{"formula": "ScHBr", "sg": "R-3m", "xc": "r2SCAN+rVV10", "isolated-layer ionization energy IE (work function if metallic) [eV]": 3.52, "vacuum level difference across the freestanding monolayer [eV]": 0.00, "calculated ΔEg (free-standing 1L − bulk) [eV]": 0.00, "net magnetic moment per unit area of a freestanding monolayer [μB per nm²]": 0, "area-normalized exfoliation energy [meV Å⁻²]": 15.8}